Au2CuPdIn3Sn (Pm), 2 + 2 superlattice by DFT-PBE => average distance from Cu to its 9 nearest neighbors 2.818 Å, average distance from Pd to its 9 nearest neighbors 2.832 Å
CuNiInSb (P2_1), 2 + 2 superlattice by DFT-PBE (remark: doubtful: the result may have an error that comes from the set-up or the analysis) => average distance from Cu to its 9 nearest neighbors 2.820 Å